Calculated properties

Compound  Symmetry  System  Theory  Remark  D(E) averaged from about 0.4 eV below to about 0.4 eV above EF [states/eV per atom]  max. atomic spin moment ms [μ_B]
Ba3SrFe2Se9 (barium strontium iron selenide)  No. 156  at p = 1.5 GPa  SOGGA  not the ground state  0.748  2.898